PBEsol predicts that ScAlO3 in No. 8 (-1.6% [100] uniaxial strain) (remark: doubtful) has an orientationally averaged effective hole mass (harmonic average) of 1.594 mₑ.
PBEsol predicts that ZnSiO3 in No. 12 (-2.25% [010] uniaxial strain) (remark: doubtful) has an orientationally averaged effective hole mass (harmonic average) of 1.197 mₑ.